First-principles data

CrPd3Cu3 in P63/m, (0001) surface, 6.6 Å film | r²SCAN (remark: not the ground state) | net moment: 0.60 μB per atom
TiFe2Ga in Fm-3m, (110) surface, 8.1 Å film | PBEsol+SOC | net moment: 0.45 μB per atom